DFT results

gas-phase reaction between MoO2F2 and H2 yielding the addition product Mo(OH)2F2 | ωB97M-V//ωB97X-D3(BJ) (remark: not checked against measurements) | ΔH of reaction at 298 K: 26.3 kJ mol⁻¹ | Gibbs free energy change for the reaction at 100 °C and 1 bar: 57.1 kJ mol⁻¹ | Gibbs free energy change for the reaction at 200 °C and 1 bar: 65.8 kJ mol⁻¹ | Gibbs free energy change for the reaction at 300 °C and 1 bar: 74.6 kJ mol⁻¹ | Gibbs free energy change for the reaction at 400 °C and 1 bar: 83.5 kJ mol⁻¹
gas-phase reaction SiCl(CH3)3 + Si(O)(OSiH3)2 → Si(CH3)3(OSiCl(OSiH3)2), second reactant: a molecular model of a silanone, which is an Si=O; surface modeled: silica | ωB97M-V//ωB97X-D3(BJ) (remark: not checked against measurements) | ΔH of reaction at 298 K: -305.7 kJ mol⁻¹ | Gibbs free energy change for the reaction at 100 °C and 1 bar: -241.5 kJ mol⁻¹ | Gibbs free energy change for the reaction at 200 °C and 1 bar: -223.2 kJ mol⁻¹ | Gibbs free energy change for the reaction at 300 °C and 1 bar: -204.8 kJ mol⁻¹ | Gibbs free energy change for the reaction at 400 °C and 1 bar: -186.5 kJ mol⁻¹
the gas-phase protolysis SiH2Cl2 + CH3OH → SiH2ClOCH3 + HCl | r²SCAN-D4//ωB97X-D3(BJ) | ΔH of reaction at 298 K: -15.0 kJ mol⁻¹
gas-phase reaction Al(CH3CH2CH2CH2)(CH3)2 → Al(CH3)2 + CH3CH2CH2CH2 | PBE0-D3(BJ) (remark: not checked against measurements) | molar reaction enthalpy at 298 K: 313.8 kJ mol⁻¹ | entropy of reaction at 298 K and 1 bar: 194 J/(mol K)
gas-phase reaction P(OiPr)3 + NH3 → P(NH2)(OiPr)2 + iPrOH | r²SCAN-D4//PBE0-D3(BJ) (remark: not checked against measurements) | enthalpy change of the reaction at 298 K: 43.5 kJ mol⁻¹
the gas-phase reaction HfCpCl3 + cyclo[OSiH2OSiH2OSiH2OSiH2] → Hf(OSiH2OSiH2OSiH2OSiH2Cl)CpCl2, second reactant: a molecular model of a siloxane ring of four Si; surface modeled: silica | PBE0-D3(BJ)//ωB97X-D3(BJ) (remark: not checked against measurements) | ΔH of reaction at 298 K: -1.2 kJ mol⁻¹
gas-phase reaction Al(C2H5)2(EtCp) → Al(cyclo[C(CH2CH2)CHCHCHCH])(C2H5) + C2H6 | CCSD(T)//PBE0-D3(BJ) (remark: not checked against measurements) | molar reaction enthalpy at 298 K: 53.3 kJ mol⁻¹
gas-phase reaction between OsO4 and SiH4 yielding the addition product OsO2(SiH3O)(OH) | r²SCAN-D4//ωB97X-D3(BJ) (remark: not checked against measurements) | ΔH of reaction at 298 K: -139.2 kJ mol⁻¹
gas-phase reaction cyclo[C(O)CH2CHCHCHCHCHCH] → cyclo[C(O)CHCHCHCHCHCHCH] + H | RPBE//PBE0-D3(BJ) (remark: a species has a lower, rearranged form) | molar reaction enthalpy at 298 K: 318.5 kJ mol⁻¹
gas-phase reaction CH3CHCHN(CH3)CH3 → CH3N(CH3)CHCHCH2 + H | CCSD(T)//PBE0-D3(BJ) (remark: not checked against measurements) | molar reaction enthalpy at 298 K: 355.0 kJ mol⁻¹
gas-phase silylation Ti(N(CH3)2)2Cl2 + SiH4 → Ti(N(CH3)2)2(SiH3)Cl + HCl | r²SCAN-D4//ωB97X-D3(BJ) (remark: not checked against measurements) | ΔH of reaction at 298 K: 185.5 kJ mol⁻¹
gas-phase reaction MoO2Br2 + SiCl(OSiH3)3 → MoO(OSi(OSiH3)3)Br2Cl, second reactant: a molecular model of a chloride; surface modeled: silica | ωB97M-V//ωB97X-D3(BJ) (remark: not checked against measurements; the new group bends back onto the metal, which a surface may not allow) | ΔH of reaction at 298 K: -39.9 kJ mol⁻¹ | Gibbs free energy change for the reaction at 100 °C and 1 bar: 43.8 kJ mol⁻¹ | Gibbs free energy change for the reaction at 200 °C and 1 bar: 65.9 kJ mol⁻¹ | Gibbs free energy change for the reaction at 300 °C and 1 bar: 87.8 kJ mol⁻¹ | Gibbs free energy change for the reaction at 400 °C and 1 bar: 109.3 kJ mol⁻¹
ligand-exchange pathway from MoOCl3 + AlH(CH3)2 to MoH(O)Cl2 + Al(CH3)2Cl in the gas phase | ωB97M-V//ωB97X-D3(BJ) (remark: not checked against measurements) | ΔH of reaction at 298 K: -91.6 kJ mol⁻¹ | Gibbs free energy change for the reaction at 100 °C and 1 bar: -91.4 kJ mol⁻¹ | Gibbs free energy change for the reaction at 200 °C and 1 bar: -91.8 kJ mol⁻¹ | Gibbs free energy change for the reaction at 300 °C and 1 bar: -92.2 kJ mol⁻¹ | Gibbs free energy change for the reaction at 400 °C and 1 bar: -92.6 kJ mol⁻¹
gas-phase reaction CH3CH2CH2N(CH3)CH3 → HN(CH3)2 + CH3CHCH2 | optB88-vdW//PBE0-D3(BJ) (remark: not checked against measurements) | molar reaction enthalpy at 298 K: 72.2 kJ mol⁻¹
the gas-phase reaction CH3C(NH)NH2 → NH2CNH + CH3 | ωB97M-V//PBE0-D3(BJ) (remark: not checked against measurements) | molar reaction enthalpy at 298 K: 380.7 kJ mol⁻¹
gas-phase reaction Al(CH3CH(CH3)O)(CH3)2 → Al(CH3)2 + CH3CH(CH3)O | optB88-vdW//PBE0-D3(BJ) (remark: not checked against measurements) | molar reaction enthalpy at 298 K: 468.3 kJ mol⁻¹
gas-phase proton-transfer reaction MoO2Br2 + CH3OH → MoO2(CH3O)Br + HBr | CCSD(T)//ωB97X-D3(BJ) (remark: the same calculation in ωB97M-V missed its lab check on transition metals' reaction enthalpies) | ΔH of reaction at 298 K: 13.0 kJ mol⁻¹
gas-phase reaction Si(CH3)3(OCH3) + Si(CH3)(OSiH3)3 → Si(CH3)4 + Si(OCH3)(OSiH3)3, second reactant: a molecular model of a methyl; surface modeled: a low-k organosilicate | PW6B95-D3(BJ)//ωB97X-D3(BJ) (remark: not checked against measurements) | ΔH of reaction at 298 K: 0.5 kJ mol⁻¹
gas-phase reaction CoO → Co + O | ωB97M-V//PBE0-D3(BJ) (remark: not checked against measurements; unsure, as CCSD(T) disagrees) | molar reaction enthalpy at 298 K: 344.8 kJ mol⁻¹
gas-phase reaction Ga(nPr)3 → GaH(nPr)2 + propene | ωB97M(2)//PBE0-D3(BJ) (remark: not checked against measurements) | enthalpy change of the reaction at 298 K: 106.0 kJ mol⁻¹
gas-phase abstraction reaction of PtCl2(CO)2 with CH3 to give PtCl(CO)2 and CH3Cl | ωB97M-V//ωB97X-D3(BJ) (remark: this method missed its lab check on transition metals' reaction enthalpies; strong spin-orbit coupling is left out) | ΔH of reaction at 298 K: -35.1 kJ mol⁻¹ | Gibbs free energy change for the reaction at 100 °C and 1 bar: -46.2 kJ mol⁻¹ | Gibbs free energy change for the reaction at 200 °C and 1 bar: -48.7 kJ mol⁻¹ | Gibbs free energy change for the reaction at 300 °C and 1 bar: -50.8 kJ mol⁻¹ | Gibbs free energy change for the reaction at 400 °C and 1 bar: -52.7 kJ mol⁻¹
gas-phase reaction Hf(MeCp)(OiPr)3 → Hf(MeCp)H(OiPr)2 + Me2CO | ωB97M-V//PBE0-D3(BJ) (remark: not checked against measurements) | enthalpy change of the reaction at 298 K: 199.6 kJ mol⁻¹ | reaction Gibbs energy, Δ_rG, at T = 298 K and p = 1 bar: 145 kJ mol⁻¹ | reaction Gibbs energy, Δ_rG, at T = 500 K and p = 1 bar: 107 kJ mol⁻¹ | reaction Gibbs energy, Δ_rG, at T = 700 K and p = 1 bar: 68 kJ mol⁻¹
gas-phase reaction Ti(N(CH3)2)2Cl2 → Ti(CH3NCH2)Cl2 + HN(CH3)2 | PBE0-D3(BJ) (remark: not checked against measurements) | molar reaction enthalpy at 298 K: 213.2 kJ mol⁻¹ | entropy of reaction at 298 K and 1 bar: 170 J/(mol K)
gas-phase reaction AlH(CH3)F → Al(CH2)F + H2 | CCSD(T)//PBE0-D3(BJ) (remark: not checked against measurements) | molar reaction enthalpy at 298 K: 295.6 kJ mol⁻¹
gas-phase reaction between MoO2Br2 and HCHO yielding the addition product Mo(HCOO)(OH)Br2 | CCSD(T)//ωB97X-D3(BJ) (remark: not checked against measurements) | ΔH of reaction at 298 K: -9.6 kJ mol⁻¹
the gas-phase reaction cyclo[CH(CH(CH3)2)CH2CH2CH(CH3)CH2CH2] → cyclo[CH(CH3)CH2CH2CH(CHCH3)CH2CH2] + CH3 | ωB97M-V//PBE0-D3(BJ) (remark: not checked against measurements) | molar reaction enthalpy at 298 K: 359.3 kJ mol⁻¹
gas-phase reaction Al(CH3CH(CH3)O)(CH3)2 + HOSiH2OSiH2OH → Al(OSiH2OSiH2OH)(CH3CH(CH3)O)(CH3) + CH4, second reactant: a molecular model of a pair of neighbouring silanols; surface modeled: silica | ωB97M-V//ωB97X-D3(BJ) (remark: not checked against measurements; the new group bends back onto the metal, which a surface may not allow) | ΔH of reaction at 298 K: -232.6 kJ mol⁻¹ | Gibbs free energy change for the reaction at 100 °C and 1 bar: -197.0 kJ mol⁻¹ | Gibbs free energy change for the reaction at 200 °C and 1 bar: -187.7 kJ mol⁻¹ | Gibbs free energy change for the reaction at 300 °C and 1 bar: -178.4 kJ mol⁻¹ | Gibbs free energy change for the reaction at 400 °C and 1 bar: -169.0 kJ mol⁻¹
gas-phase reaction CH3NHCN → CH3NCN + H | rev-vdW-DF2//PBE0-D3(BJ) (remark: not checked against measurements) | molar reaction enthalpy at 298 K: 362.5 kJ mol⁻¹
the gas-phase reaction MoCpH(CO)3 + NH3 → MoH(NH2)(CO)3 + CpH | r²SCAN-D4//PBE0-D3(BJ) (remark: not checked against measurements) | enthalpy change of the reaction at 298 K: 213.1 kJ mol⁻¹
gas-phase reaction Al(CH3CH(CH2)CH3)2(hfac) → Al(CH3CH(CH2)CH3)(hfac)(CH3) + CH3CHCH2, hfac: hexafluoroacetylacetonate | PBE0-D3(BJ) (remark: not checked against measurements) | molar reaction enthalpy at 298 K: 87.7 kJ mol⁻¹ | entropy of reaction at 298 K and 1 bar: 202 J/(mol K)
the gas-phase reaction CH3C(O)CHCO → OCCHCO + CH3 | ωB97M-V//PBE0-D3(BJ) (remark: not checked against measurements) | molar reaction enthalpy at 298 K: 355.9 kJ mol⁻¹
gas-phase reaction GeH3(OtBu) → GeH3(OH) + Me2C=CH2 | CCSD(T)//PBE0-D3(BJ) (remark: not checked against measurements) | enthalpy change of the reaction at 298 K: 58.5 kJ mol⁻¹